First-principles data

Na2MgBeH6 in P-1 / r²SCAN / density 1.23 g/cm³ / cohesive energy 2.43 eV/atom